Simulation summary

PET-MAD-S 1.6 (machine-learned potential) gives Al7P6As [R3m, No. 160] a bulk modulus of 78 GPa.

r2SCAN gives Sn2Pb2S3Se [R-3m, No. 166] (remark: without LO-TO splitting) a highest-frequency Γ mode without LO–TO splitting of 232 cm⁻¹.

WC gives NiYSb [P63/mmc, No. 194] (lattice parameters set to YNiAs values) a DOS within ~0.2 eV of EF of 0.489 states/eV per atom and a largest on-site spin moment of 0.000 μB.

LDA (VWN) predicts that ordered Zr2Ge0.5Si0.5 [I422, No. 97] (ε_biax = -1.5% in the (100) plane) has a DOS within ~0.2 eV of EF of 0.494 states/eV per atom.

r2SCAN gives L21 AlCo2Cr (+2% biaxial (001) strain at constant perpendicular cell length) an average nearest-neighbor distance ⟨dNN⟩ of 2.486 Å, a shortest Co–neighbor distance in the first coordination shell of 2.486 Å and a longest Co–neighbour distance in the first coordination sphere of 2.486 Å.

PBEsol predicts that PtTe5 [P2/m, No. 10] (sheared by +2.25% between the [010] and [100] axes) has a lowest ω_opt(Γ) (< 0 if imaginary) of 53.67 cm⁻¹.

rMS-RPBEl gives Ga4AlN2As3 [R3m] (-0.5% biaxial strain in the (0001) plane) a DOS within ~0.2 eV of EF of 0.102 states/eV per atom.

r2SCAN+D3(BJ) gives Y3H3I2ClBr3 [Cm, No. 8] (lattice parameters set to Ac3H3I2ClBr3 values) a calculated bandgap of 3.7 eV.

PBEsol gives ScZrIr2 [P4/mmm] a cell volume per atom of 17 Å³ per atom.

PBEsol predicts that lanthanum niobate [Cmc21, No. 36] has a lowest ω_opt(Γ) (< 0 if imaginary) of 36.93 cm⁻¹, an average high-frequency dielectric constant of 5.542 and a directionally averaged long-wavelength refractive index of 2.354. When LaNbO4 (fergusonite, C2/c) is measured, the refractive index is 2.077 (single crystal, least principal value).

PET-MAD-S 1.6 (machine-learned potential) gives ZrTiMo2Si4 [Pm] (remark: doubtful: it relaxed to a cell whose proportions differ from the given one's by over 8%) a ΔHf of -0.6 eV atom⁻¹.

HSE06 gives AlGa3PAs3 [P3m1, No. 156] (ε_biax = -1% in the (0001) plane) a lattice parameter a of 3.929 Å, a c-axis lattice parameter of 13.12 Å, a ρ of 4.655 g/cm^3, an average nearest-neighbor distance ⟨dNN⟩ of 2.410 Å, a shortest Al–neighbor distance in the first coordination shell of 2.425 Å and a longest Al–neighbour distance in the first coordination sphere of 2.464 Å.

r2SCAN predicts that Ti2GaN [R-3m] has a cell volume per atom of 13 Å³ per atom.

HSE06 predicts that Sc2Ag2SeSTe2 [P1, No. 1] (lattice parameters set to Ag2In2SeSTe2 values) has an average nearest-neighbor distance ⟨dNN⟩ of 2.588 Å and a ⟨dNN⟩ (Sc site, 4-fold coordination) of 2.654 Å.

LDA predicts that MgSi4 [I4/m, No. 87] has a ΔHf of 0.3 eV atom⁻¹.

HSE06 predicts that CoNiTa4 [I422, No. 97] (+0.5% strain applied along the [001] axis) has a cell volume per atom of 15 Å³ per atom.

r2SCAN gives YIn2AlN4 [Cmmm] a calculated bandgap of 0.9 eV.

PBEsol predicts that Cd2Cu2Ba2S5 [C2/m, No. 12] (remark: doubtful) has an average high-frequency dielectric constant of 7.332 and a directionally averaged long-wavelength refractive index of 2.708.

PBEsol gives AlCuCsF6 [C2, No. 5] a cell volume per atom of 17 Å³ per atom.

rVV10 gives MgC2 [P42/mnm] a cell volume per atom of 13 Å³ per atom.

PBEsol predicts that TlCdCsF4 [I4mm, No. 107] (lattice parameters set to CsMgTlF4 values) has a calculated Eg (direct) of 3.991 eV.

HSE06 gives AuTa [Cmmm, No. 65] a calculated bandgap of 0.0 eV.

PBEsol gives CuGePO [R3m] a Hill shear modulus of 41.92 GPa, a Hill-averaged Young's modulus of 108.8 GPa, a C11 of 158.1 GPa, a C12 of 48.85 GPa, a C13 of 53.35 GPa and a C33 of 182.2 GPa.

r2SCAN predicts that HgMg3Se2Te2 [P3m1, No. 156] (lattice parameters set to Cd3HgSe2Te2 values) (remark: without LO-TO splitting) has a highest-frequency Γ mode without LO–TO splitting of 282 cm⁻¹.